[r2SCAN+rVV10] non-crystalline HfO2 with 6.7 surface OH groups per square nanometer, trimethylindium adsorbed on a full inhibitor layer of butanethiol (bound by BuSH + OH* → C4H9S* + H2O; 3.3 per nm²), in-plane cell area 1.19 nm² (remark: one patch of a glass that a learned potential made): shortest distance from the molecule's In to an inhibitor's S = 2.71 Å, precursor In height relative to the top of the undisturbed layer (highest heavy atom) = -1.6 Å, net Bader charge of the adsorbed molecule = -0.10 e